DFT results

We ran scalar-relativistic Hartree-Fock on a free pair of neutral calcium and arsenic atoms (lowest electronic state found, head-on collision, by centre-of-mass energy) (remark: not checked against measurements) and found that its minimum interatomic separation R_min in a collision at 1 eV is 2.302 Å, its minimum interatomic separation R_min in a collision at 3 eV is 2.071 Å, its minimum interatomic separation R_min in a collision at 10 eV is 1.687 Å, its minimum interatomic separation R_min in a collision at 30 eV is 1.353 Å, its minimum interatomic separation R_min in a collision at 100 eV is 1.044 Å and its minimum interatomic separation R_min in a collision at 300 eV is 0.771 Å.